Computed values

At the DFT-HSE06 level, interstitial H near the SiO<sub>2</sub>/Ge(001) interface (7.2 Å on the Ge side of interface 2, coordinated by 2 Ge at charge +1 and by 1 Ge at charge -1) (remark: one site in one model; shallow levels aren't counted) shows a stable charge state q for E<sub>F</sub> = E<sub>V</sub> (Ge) of 1 e and a stable charge state at the Ge CBM of -1 e.